First-principles data

clean (10-10)-oriented GaN surface, surface Ga atom (bonded to 3 N, and to Cl of the adsorbate; level with the adsorbate-free surface's top heavy atom) beside intact adsorbed AlMe2Cl, surface concentration Γ = 1.01 nm⁻² by HSE06 ΔSCF on r²SCAN+rVV10 geometries (remark: its lab check passed, but had no case like this; at best metastable, as a reacted form is lower) => ΔE_B(Ga 2p3/2) relative to the substrate line 0.89 eV
bare β-Ga2O3(010), surface Ga atom (bonded to 4 O; 0.7 Å below the adsorbate-free surface's top heavy atom) beside reacted H2 (split into H (on Ga) and H (on O)), coverage 0.73 per nm² by HSE06 ΔSCF on r²SCAN+rVV10 geometries (remark: its lab check passed, but had no case like this; the surface is metastable, as it has a lower form; other products may be lower) => ΔE_B(Ga 2p3/2) relative to the substrate line 0.95 eV
clean (110)-oriented GaAs surface, Ga atom (in C4H10Ga; bonded to 2 C, and to 2 As of the surface) of reacted GaEt3 (split into C4H10Ga (on As) and C2H5 (on Ga)), surface concentration Γ = 0.74 nm⁻² by r²SCAN ΔSCF on r²SCAN+rVV10 geometries (remark: its lab check passed, but had no case like this; other products may be lower) => ΔE_B(Ga 2p3/2) relative to the substrate line -0.02 eV, Ga 2p3/2 initial-state shift vs. the substrate line -0.45 eV, final-state contribution to the Ga 2p3/2 core-level shift relative to the substrate peak 0.43 eV
clean (110)-oriented In0.5Ga0.5As surface, Ga atom (in C2H6Ga; bonded to 2 C, and to As of the surface) of reacted GaMe3 (split into C2H6Ga (on As) and CH3 (on Ga)), surface concentration Γ = 0.69 nm⁻² by PBEsol ΔSCF on r²SCAN+rVV10 geometries (remark: not checked against measurements; the alloy is an ordered stand-in; other products may be lower) => Ga 2p3/2 binding energy minus that of Ga bonded to 3 C in gaseous trimethylgallium -1.01 eV
a-InGaZnO4 (6.9 OH/nm²), surface Ga atom (bonded to 3 O, and to N of the adsorbate; 1.5 Å below the adsorbate-free surface's top heavy atom) beside the adsorbed product of the step O-SnMe(NMe2)2* + H2O → O-SnMe(NMe2)(OH)* + HNMe2 (earlier: SnMe(NMe2)3 binds at O-H and loses NMe2 as HNMe2), surface concentration Γ = 0.86 nm⁻² by PBEsol ΔSCF on r²SCAN+rVV10 geometries (remark: its lab check passed, but had no case like this; one small patch, and a learned potential made the glass; the surface is metastable, as it has a lower form; the product may have lower forms) => ΔE_B(Ga 2p3/2) relative to the substrate line 0.54 eV